Within DFT-r2SCAN, Sn12GdSr2NaO16 in Pm, monoclinic (remark: the magnetic order is undecided) is found to have a largest atomic moment of 6.89 μB, a magnetisation of 0.14 T and a lead of parallel spins over the best other order of 0.0 meV per magnetic atom.
InNi6CaN2 in Fm-3m, cubic was studied in DFT-r2SCAN, where its net magnetic moment equals 0.00 μB/atom.
Within DFT-r2SCAN, Ru5Pd2 in R-3m is found to have a net magnetic moment of 0.00 μB/atom.
Zr2TiO6 in P42/mnm was studied in DFT-r2SCAN, where its formation energy equals -3.54 eV/atom.
Within DFT-HSE06, Ca2C3 in Pa-3, cubic is found to have a calculated least direct gap of 2.98 eV.
Within DFT-r2SCAN, MnLiSe2 in I-42d, tetragonal is found to have a largest atomic moment of 3.84 μB, a magnetisation of 0.49 T, a size of the spin polarisation at Fermi level of 100 % and a lead of parallel spins over the best other order of 80 meV per magnetic atom.
RuH in Fm-3m was studied in DFT-r2SCAN, where its density equals 10.85 g/cm³, its energy above competing phases equals 144 meV/atom, its cohesive energy equals 4.17 eV/atom and its states at Fermi level equals 0.54 per eV per atom.
Zr2CTe2 in P-3m1, trigonal was studied in DFT-r2SCAN, where its net magnetic moment equals 0.00 μB/atom.
Within DFT-r2SCAN, NbTi3LaN5 in Pmmn, orthorhombic is found to have a density of 6.53 g/cm³, an energy above competing phases of 75 meV/atom, a cohesive energy of 6.51 eV/atom and a states at Fermi level of 0.31 per eV per atom.
Within DFT-HSE06, BaZn3(NH2)3ClF4 in P1 is found to have a calculated band gap of 4.63 eV.
Within DD-r2SCANH, tricalcium phosphate (Ca3(PO4)2) in R-3, rhombohedral is found to have a calculated band gap of 9.50 eV.
Within HSE06+D3, AlGaSc2O6 in P31m, trigonal is found to have a formation energy of -3.22 eV/atom.